Q: What does HSE06+D3(BJ) give for 3R-Se2Ta (6 GPa)?
A: The electronic density of states near the Fermi level (within about 0.2 eV) is 0.579 states/eV per atom and the average Fermi velocity is 3.890 10⁵ m/s.

Task: estimate the DFT-PBEsol result for Fe4Pt3 (I4/mmm).
Answer: atomic volume 13.2 Å^3/atom